DFT results

- Cl$_{2}$HfS$_{2}$, iodine dopant on a chlorine site in a sheet, 1 in 12: WC (remark: doubtful: it includes the strain energy of another functional's geometry) substitution energy 1.00 eV
- Al$_{16}$Ir$_{7}$Ti$_{6}$ in Fm$\bar{3}$m, zinc dopant on an aluminum site (13-fold site), 1 in 16: DFT (r2SCAN) substitution energy 1.13 eV
- Al2O3 in Pbcn, Zn substituting for Al, 1 in 16: r²SCAN+rVV10 (remark: doubtful: the cell isn't fully relaxed) substitution energy 6.13 eV
- FeNiAl2 in P4/mmm, Au substituting for Ni, 1 in 8: DFT (r2SCAN) substitution energy 0.80 eV
- As$_{4}$BGa$_{3}$ in P1, mercury dopant on a boron site, 1 in 4: DFT-PBEsol substitution energy -0.27 eV
- MgPd$_{4}$Si$_{3}$Sr$_{2}$ in P$\bar{4}$m2, lead dopant on a silicon site (4-fold site), 1 in 12: r²SCAN+rVV10+SOC substitution energy 0.12 eV
- HfN$_{4}$NbTi$_{2}$ in Cmmm, sulfur dopant on a nitrogen site (next to 2 Hf, 2 Nb and 2 Ti), 1 in 16: PET-OMAD-S (machine-learned potential) substitution energy 2.62 eV
- Ag$_{2}$AuSn in P4/mmm, indium dopant on a silver site, 1 in 16: hybrid DFT (HSE06) (remark: doubtful: it includes the strain energy of another functional's geometry) substitution energy 0.10 eV
- MoPdPt$_{6}$ in P4/mmm, gold dopant on a platinum site (next to 4 Pd and 8 Pt), 1 in 24: DFT-PBEsol substitution energy 0.34 eV
- CuAu-ordered copper indium disulfide in P$\bar{4}$m2, gold dopant on an indium site, 1 in 8: hybrid DFT (HSE06) (remark: doubtful: it includes the strain energy of another functional's geometry) substitution energy 3.28 eV
- Ag3NO3Se in R3c, Br substituting for Se, 1 in 4: DFT (r2SCAN) (remark: doubtful) substitution energy 5.10 eV
- ordered Sn$_{0.0625}$Ge$_{0.75}$Si$_{0.1875}$ in P3m1, arsenic dopant on a silicon site (site 2 of 3), 1 in 9: DFT (LDA) (remark: doubtful: it includes the strain energy of another functional's geometry) substitution energy 0.45 eV
- Ge$_{2}$InYb$_{2}$ in P4/mbm, silver dopant on an indium site, 1 in 6: hybrid DFT (HSE06) (remark: doubtful: it includes the strain energy of another functional's geometry) substitution energy 0.43 eV
- As$_{3}$In$_{8}$PSb$_{4}$ in Cm, tellurium dopant on an antimony site (site 2 of 4), 1 in 12: hybrid DFT (HSE06) (remark: doubtful: it includes the strain energy of another functional's geometry) substitution energy 0.04 eV
- CuMoO4-III in P-1, Re substituting for Cu, 1 in 4: WC (remark: not the ground state; doubtful: it includes the strain energy of another functional's geometry) substitution energy -2.69 eV
- YB$_{6}$ (yttrium hexaboride) in Pm$\bar{3}$m, sodium dopant on an yttrium site, 1 in 8: hybrid DFT (HSE06) (remark: doubtful) substitution energy 1.35 eV
- Nb$_{2}$PdS$_{4}$Se$_{2}$ in C2/m, gold dopant on a palladium site, 1 in 5: r²SCAN+D3(BJ) substitution energy 1.09 eV
- MgMnSn in P4/nmm, cadmium dopant on a magnesium site, 1 in 8: GAM (remark: doubtful: it includes the strain energy of another functional's geometry) substitution energy 0.12 eV
- In4P3As in Pmm2, Ge substituting for As, 1 in 4: DFT (LDA) substitution energy 1.24 eV
- ScFeAl5 in P4/mmm, Os substituting for Fe, 1 in 4: OFR2 substitution energy -0.52 eV
- Ag$_{2}$GeIn$_{2}$Se$_{6}$ in Cc, aluminum dopant on a germanium site, 1 in 4: DFT-PBEsol substitution energy -0.73 eV
- O$_{12}$Y$_{4}$Zr$_{3}$ in P$\bar{1}$, phosphorus dopant on an oxygen site (site 1 of 6), 1 in 24: DFT (r2SCAN) substitution energy 7.07 eV
- Fe-langasite Fe$_{3}$O$_{14}$SbSi$_{2}$Sr$_{3}$, manganese dopant on an iron site, 1 in 6: hybrid DFT (HSE06) (remark: not the ground state) substitution energy -0.01 eV
- Hf$_{3}$N$_{6}$TiZr$_{2}$ in P$\bar{3}$m1, sulfur dopant on a nitrogen site (site 2 of 3), 1 in 24: r²SCAN+D3(BJ) (remark: doubtful: it includes the strain energy of another functional's geometry) substitution energy 2.61 eV